PBEsol gives γ-Ge3N4 in Fd-3m a CBM effective mass of 0.39 m_0.

LDA gives Cd5S3Se2 in R3m a CBM effective mass of 0.07 m_0.

r2SCAN predicts that ordered InP0.75As0.25 in Amm2, #38 has a CBM effective mass of 0.06 m_0.

PBE gives cubic Ba2BiTaO6 in Fm-3m, #225 (under uniaxial strain of +1% in the [111] direction) a CBM effective mass of 0.59 m_0.

PBEsol predicts that ordered Hf0.6Zr0.4O2 in R-3m, #166 has a CBM effective mass of 0.91 m_0.

PBE gives YScGaN3 in C2/m, #12 a CBM effective mass of 0.40 m_0.

LDA (VWN) gives ordered PbS0.5Se0.5 in Amm2, #38 a CBM effective mass of 0.13 m_0.

revPBE+D3(BJ) predicts that TlPbBr3 in Pm-3m has a CBM effective mass of 0.18 m_0.

rVV10 predicts that SnSe in Cmcm, #63 has a CBM effective mass of 0.22 m_0.

r²SCAN+D3(BJ) predicts that Mg6SSe5 in R3 has a CBM effective mass of 0.23 m_0.

PBEsol predicts that ordered Mg0.75Hg0.25S0.25Te0.75 in P3m1, #156 has a CBM effective mass of 0.09 m_0.

rSCAN gives Sc2AlGaO6 in Cm (-1.2% biaxial strain in the (010) plane) a CBM effective mass of 0.60 m_0.

PBEsol gives InAl3O6 in R3 a CBM effective mass of 0.34 m_0.

AM05 predicts that SrGa2TiO6 in R32, #155 (fixed SrAl2TiO6 cell) has a CBM effective mass of 1.14 m_0.

LDA predicts that zinc-blende ZnS in F-43m, #216 (biaxial ε∥ = +2.4%, (001) plane) has a CBM effective mass of 0.16 m_0. Measurements on unstrained ZnS (zincblende, F-43m) find an electron mass of 0.3 m_e (298 K).

LDA gives B4N3P in Pmm2, #25 a CBM effective mass of 0.29 m_0.

optB88-vdW gives ordered Ge0.25Si0.75O2 in C2, #5 (under uniaxial strain of -0.5% in the [010] direction) a CBM effective mass of 0.57 m_0.

r2SCAN gives Li2N2S3O3 in C2, #5 (under uniaxial strain of -1% in the [100] direction) a CBM effective mass of 1.81 m_0.

LAK predicts that Sn3SSe5 in R3, #146 has a CBM effective mass of 0.31 m_0.

rSCAN predicts that GaAl6SbAs6 in Cm (remark: doubtful) has a CBM effective mass of 0.32 m_0.

PBE+D4 predicts that Na3PAs2I2 in Fmm2, #42 (remark: doubtful) has a CBM effective mass of 1.36 m_0.

PBEsol gives wurtz-stannite Li2CdSnS4 (biaxial ε∥ = +1.2%, (001) plane) a CBM effective mass of 0.25 m_0.

PBEsol gives Be3ZnO4 in Amm2 (+0.75% uniaxial strain along [010]) a CBM effective mass of 0.45 m_0.

r2SCAN predicts that AgTaO3 in Pm-3m (-2% biaxial strain in the (001) plane) has a CBM effective mass of 0.36 m_0.

PBE gives Pb2MgF6 in P-3m1, #164 a CBM effective mass of 0.76 m_0.

PBEsol gives GdLaO3 in P3m1, #156 (remark: doubtful) a CBM effective mass of 5.39 m_0.

PBE+D3(BJ) predicts that ordered W0.5Mo0.5SSe in P3m1, #156 (under uniaxial strain of -1% in the [11-20] direction) (remark: doubtful: the gap is so narrow that the bands may be inverted) has a CBM effective mass of 0.65 m_0.

LDA predicts that alpha-LiAlO2 has a CBM effective mass of 0.56 m_0.

LDA gives W3MoS8 in P-6m2 (remark: doubtful) a CBM effective mass of 0.65 m_0.

PBE predicts that PbCdSe2 in R3m has a CBM effective mass of 0.23 m_0.

PBE predicts that ordered Cd0.25Mg0.25Zn0.5Se in P-42m, #111 has a CBM effective mass of 0.11 m_0.

r2SCAN predicts that BaCaHfZrO6 in Pmmm has a CBM effective mass of 0.50 m_0.